At the DFT (PBEsol) level, a slab model of the (001) surface of Ga2Sc3N5 (thickness ≈ 8 Å, indexed as {110} in the underlying cubic cell, As substituted for the outermost N) shows a density of states within about 0.2 eV of the Fermi energy of 0.239 states/eV per atom.

At the rev-vdW-DF2 level, a (010) film of Y3Si (about 14 Å thick, with Lu for the outermost Y) shows a density of states within about 0.2 eV of the Fermi energy of 1.149 states/eV per atom.

At the r2SCAN meta-GGA level, the (111) surface of Mg2Rh6C (Fm-3m) (13.6 Å film) shows a density of states within about 0.2 eV of the Fermi energy of 0.757 states/eV per atom.

At the vdW-DF-cx level, a (001) film of Au4Cu2Zn3 (about 12 Å thick (on the ordered crystal's own axes), with Pd for the outermost Au) (remark: doubtful) shows a density of states within about 0.2 eV of the Fermi energy of 0.298 states/eV per atom.

According to r2SCAN meta-GGA, the (001) surface of HfZr5In6 (Immm) (19.8 Å film) has a density of states within about 0.2 eV of the Fermi energy of 0.680 states/eV per atom.

At the DFT (PBEsol) level, Heusler AlTiZr2 shows a density of states within about 0.2 eV of the Fermi energy of 1.253 states/eV per atom, a Fermi velocity averaged over the Fermi surface of 2.049 10⁵ m/s, a spin polarisation near the Fermi level of 14.23 % and a maximum spin magnetic moment on a single atom of 1.086 μB.

At the r²SCAN-L level, GaMg3 (Pm-3m, no. 221) shows a density of states within about 0.2 eV of the Fermi energy of 0.385 states/eV per atom and a Fermi velocity averaged over the Fermi surface of 9.857 10⁵ m/s.

According to HSE06 hybrid DFT, AlMg4Ca5 (P4/mmm, no. 123) has a density of states within about 0.2 eV of the Fermi energy of 0.633 states/eV per atom.

According to optB88-vdW, the (1 0 0) surface of AlTa (I41/amd, no. 141) (9.8 Å thick film) has a density of states within about 0.2 eV of the Fermi energy of 0.743 states/eV per atom.

At the vdW-DF-cx level, the (1 0 1) surface of Al4Ta2Zr (I4/mmm, no. 139) (12.6 Å thick film) shows a density of states within about 0.2 eV of the Fermi energy of 0.572 states/eV per atom.

According to HSE06 hybrid DFT, the (110) surface of TbPd2Sn (Fm-3m) (9.5 Å film) (remark: doubtful) has a density of states within about 0.2 eV of the Fermi energy of 0.410 states/eV per atom.

At the DFT-LDA level, In5NiCo4 (P4/mmm, no. 123) shows a density of states within about 0.2 eV of the Fermi energy of 0.627 states/eV per atom, a spin polarisation near the Fermi level of 8.55 % and a maximum spin magnetic moment on a single atom of 0.636 μB.

According to DFT (PBEsol), the (0 1 0) surface of PtCa2P (Amm2, no. 38) (8.6 Å thick film) has a density of states within about 0.2 eV of the Fermi energy of 0.532 states/eV per atom.

At the HSE06 hybrid DFT level, the (110) surface of IrIn3 (Pnma) (11.1 Å film) shows a density of states within about 0.2 eV of the Fermi energy of 0.315 states/eV per atom.

According to HSEsol, the (10-10) surface of OsScGe (P-62m, no. 189) (18.0 Å thick film) has a density of states within about 0.2 eV of the Fermi energy of 0.195 states/eV per atom.

At the HSE06 hybrid DFT level, the (11-20) surface of Al2VTi3N2 (P3m1, no. 156) (5.9 Å thick film) shows a density of states within about 0.2 eV of the Fermi energy of 0.374 states/eV per atom.